| Compound | Case | Functional | Remark | σ_max (total electron-impact ionization) [Å²] |
|---|---|---|---|---|
| gaseous GaH(OiPr) | name: hydrido(isopropoxo)gallium | binary-encounter-Bethe (BEB) theory on Hartree-Fock orbitals with an ωB97M-V threshold | this method missed its lab check | 12.7 |